Task: estimate the r2SCAN-D4/SMD//B3LYP-D4 with 12 explicit outer waters result for the aqueous half-reaction [VF4(H2O)2]⁻ + e⁻ ⇌ [VF4(H2O)2]²⁻ (remark: the method's mean absolute error on like measurements is 0.30 V).
Answer: standard redox potential (vs. SHE) -1.16 V

Task: estimate the ωB97M-V/SMD//B3LYP-D4 with no outer waters and a literature proton hydration energy result for the aqueous half-reaction [SnCl2(H2O)4]²⁺ + 2 e⁻ ⇌ [SnCl2(H2O)2] + 2 H2O (remark: this method missed its lab check; the method's mean absolute error on like measurements is 0.49 V).
Answer: standard redox potential (vs. SHE) 0.97 V

Q: What does r2SCAN-D4/SMD//B3LYP-D4 with no outer waters and a literature proton hydration energy give for the aqueous half-reaction [Ce(C4H4O6)(H2O)6]²⁺ + e⁻ ⇌ [Ce(C4H4O6)(H2O)6]⁺ (ligand, in any protonation state: L-tartrate) (remark: the same calculation in ωB97M-V/SMD missed its lab check; the method's mean absolute error on like measurements is 0.26 V; Ce's f orbital was held fixed, which can move it by several kJ/mol)?
A: The standard redox potential (vs. SHE) is 0.97 V.

Q: What does r2SCAN-D4/SMD//B3LYP-D4 with 12 explicit outer waters give for the aqueous half-reaction [MoCl3(OH)2(H2O)]⁻ + H⁺ + e⁻ ⇌ [MoCl3(OH)(H2O)2]⁻ (remark: the method's mean absolute error on like measurements is 0.30 V)?
A: The standard redox potential (vs. SHE) is 0.02 V.

Task: estimate the LC-ωPBE-D3(BJ)/SMD//B3LYP-D4 with no outer waters and a literature proton hydration energy result for the aqueous half-reaction [Fe(OH)4]⁻ + e⁻ ⇌ [Fe(OH)4]²⁻ (remark: the same calculation in ωB97M-V/SMD missed its lab check; the method's mean absolute error on like measurements is 0.44 V).
Answer: standard redox potential (vs. SHE) -0.93 V

Q: What does r2SCAN-D4/SMD//B3LYP-D4 with 12 explicit outer waters give for the aqueous half-reaction [RuF2(OH)2(H2O)2] + e⁻ ⇌ [RuF2(OH)2(H2O)2]⁻ (remark: the method's mean absolute error on like measurements is 0.30 V)?
A: The standard redox potential (vs. SHE) is 0.01 V.

Task: estimate the r2SCAN-D4/SMD//B3LYP-D4 with 12 explicit outer waters result for the aqueous half-reaction [RuO3(OH)(H2O)]⁻ + H2O + 2 H⁺ + 2 e⁻ ⇌ [Ru(OH)5(H2O)]⁻ (remark: the method's mean absolute error on like measurements is 0.30 V).
Answer: standard redox potential (vs. SHE) 0.76 V

Q: What does PBE0-D3(BJ)/SMD//B3LYP-D4 with 12 explicit outer waters give for the aqueous half-reaction [PtCl(OH)3(H2O)2] + 2 H⁺ + 2 e⁻ ⇌ [PtCl(OH)(H2O)2] + 2 H2O (remark: the method's mean absolute error on like measurements is 0.19 V)?
A: The standard redox potential (vs. SHE) is 0.91 V.